Crystal  Symmetry  System  Functional  Average transverse strain [%]
gallium(III) nitride (GaN)  -  uniaxial strain ε = +2.4% along [112̄0]  r²SCAN  -0.596
AcCsSeTe  R3m, No. 160  uniaxial strain ε = -0.8% along [0001]  HSE06  0.201
TiMo3Se2Te6  P3m1  +1% uniaxial strain along [1-100]  r2SCAN+rVV10  -0.224
TiSiC₂  P4̄m2, No. 115  uniaxial strain ε = -0.5% along [110]  r²SCAN  0.202